Simulation summary

We ran r²SCAN on an H atom (neighbours Ga at 1.68 Å (which has 3 O), In at 1.92 Å (4 O); nearest O at 2.67 and 2.71 Å) at an O vacancy with one H 3.2 Å away (charge 0; as H on metal; the missing O was bonded to 3 In and 1 Ga; the metals nearest to the vacant site are In at 1.9 Å, Zn at 2.1 Å, In at 2.3 Å, Ga at 3.0 Å and Ga at 3.5 Å) in amorphous InGaZnO4 of low density (5.53 g/cm³) (remark: a learned potential made the glass; this form is never the stable one in HSE06) and found that its s contribution to the local spin moment in the PAW sphere is 0.002 electrons.